Crystal	Space group	System	Method	Remark	Formation energy [eV]
I6SnSr2	No. 166	neutral H_i center, 36-atom supercell, elemental reference states	r²SCAN+rVV10	-	1.98
Au2PdZn2	No. 166	neutral Au_Zn center, 35-atom supercell, elemental reference states	PBEsol	-	0.78
Al4AsGa3P6	No. 160	neutral V_Al center (site 4 of 4), 42-atom supercell, elemental reference states	r²SCAN	-	5.41
Ag5MgZn2	No. 140	neutral Zn_Mg center, 32-atom supercell, elemental reference states	r²SCAN-L	doubtful: it includes the strain energy of another functional's geometry	0.21
Br5CdCs3	No. 140	neutral V_Cs center (11-fold site), 36-atom supercell, elemental reference states	HSE06	doubtful: it includes the strain energy of another functional's geometry	5.07
Se2Te	No. 5	neutral O_i center, tellurium-rich, 24 atoms/cell	LDA	doubtful: it includes the strain energy of another functional's geometry	-0.83
AgAu4Sn3Sr2	No. 115	neutral V_Au center (site 1 of 3), 30-atom supercell, elemental reference states	PET-MAD-S 1.6 (machine-learned potential)	-	0.72
Sc2CoAl8	P4/mmm	neutral C interstitial, 33-atom cell, from the pure elements	MACE-MPA-0 (machine-learned potential)	-	0.45
Se2TeZn3	No. 21	neutral V_Se center (site 1 of 3), 24-atom supercell, elemental reference states	AM05	doubtful: it includes the strain energy of another functional's geometry	3.43
PtNiF2	R-3m	neutral F interstitial, 36-atom cell, from the pure elements	PBEsol	-	-1.54
InGa2AlAs4	I-4	neutral Al-on-In antisite, 32-atom cell, from the pure elements	HSE06	doubtful: it includes the strain energy of another functional's geometry	-0.52
AgGa9In2	No. 123	neutral V_In center, 24-atom supercell, elemental reference states	r²SCAN	doubtful	0.18